First-principles data

1. AlAuNiZr [P-6m2], neutral vacant Zr site (8-fold site), 32-atom simulation cell: r²SCAN+SOC density of states within about 0.4 eV of the Fermi energy 0.470 states/eV per atom
2. MoNb5Ti2 [I4/mmm], Ta substitutional on Nb (8-fold site), with 4% tantalum: r²SCAN+SOC density of states within about 0.4 eV of the Fermi energy 1.387 states/eV per atom
3. Ag2Cu2Ir2Ni [Cm]: r2SCAN density of states within about 0.4 eV of the Fermi energy 1.066 states/eV per atom
4. Au4BiIn7 [P-43m], neutral Au self-interstitial, 24-atom simulation cell: PBEsol density of states within about 0.4 eV of the Fermi energy 0.352 states/eV per atom
5. LaLi3Nb4O12 [Im-3]: HSE12 density of states within about 0.4 eV of the Fermi energy 0.145 states/eV per atom
6. Sc2Rh5ZnB2 [P4/mbm]: BEEF-vdW density of states within about 0.4 eV of the Fermi energy 0.379 states/eV per atom
7. Pd5ScTe [P4/mmm], neutral C interstitial, 28-atom simulation cell: r2SCAN density of states within about 0.4 eV of the Fermi energy 0.425 states/eV per atom
8. WTlOBr4 [C2/m]: BEEF-vdW density of states within about 0.4 eV of the Fermi energy 0.583 states/eV per atom
9. AlB2-type B2Mn, Y substitutional on Mn, site fraction 1/8: HSE06 density of states within about 0.4 eV of the Fermi energy 0.136 states/eV per atom, spin polarization P close to the Fermi level 7.60 %, total spin moment per cell 2.563 μB, maximum local spin moment 3.994 μB
10. HfRuCoAl [F-43m], Zn substituting for Al, 1 in 8: PBEsol density of states within about 0.4 eV of the Fermi energy 0.391 states/eV per atom
11. PdRh8 [I4/mmm]: PBEsol density of states within about 0.4 eV of the Fermi energy 1.459 states/eV per atom
12. CoNi4Pt4 [I4/mmm]: PBEsol density of states within about 0.4 eV of the Fermi energy 1.404 states/eV per atom, spin polarization P close to the Fermi level -49.17 %, maximum local spin moment 1.827 μB
13. InSn [Pmmn], Zn substituting for In, 25% Zn: PBEsol density of states within about 0.4 eV of the Fermi energy 0.474 states/eV per atom
14. Cu2LaMg6 [P4/mmm]: PBEsol density of states within about 0.4 eV of the Fermi energy 0.568 states/eV per atom
15. VCo2NiSi5 [P3m1], Ge substituting for Si (site 1 of 5), 1 in 20: r2SCAN density of states within about 0.4 eV of the Fermi energy 0.264 states/eV per atom
16. Cu3Au-type Ni3Sn: TM density of states within about 0.4 eV of the Fermi energy 0.813 states/eV per atom
17. In2Pd [I4/mcm], neutral Pd self-interstitial, 24-atom simulation cell: HSE06 density of states within about 0.4 eV of the Fermi energy 0.342 states/eV per atom
18. Mo3Pd13 [Amm2], neutral Pd-on-Mo antisite (next to 1 Mo and 11 Pd), 32-atom cell: rVV10 density of states within about 0.4 eV of the Fermi energy 1.002 states/eV per atom
19. Y2Ni12P7 [P-6]: GAM density of states within about 0.4 eV of the Fermi energy 0.540 states/eV per atom
20. MgSc2Au [P4/mmm], Ag substituting for Mg, 12.5% Ag: SOGGA density of states within about 0.4 eV of the Fermi energy 0.772 states/eV per atom
21. Nb5Ru [C2/m], Mo substitutional on Nb (site 1 of 3), site fraction 1/20: PBEsol density of states within about 0.4 eV of the Fermi energy 0.790 states/eV per atom
22. InLaPdPt [P-6m2], Ag substitutional on Pt, site fraction 1/8: BLYP density of states within about 0.4 eV of the Fermi energy 0.519 states/eV per atom
23. HfIrGe [Pnma], neutral Ir interstitial, 24-atom cell: PBEsol density of states within about 0.4 eV of the Fermi energy 0.418 states/eV per atom
24. Sb2SnZr5 [C2/c]: HISS density of states within about 0.4 eV of the Fermi energy 0.569 states/eV per atom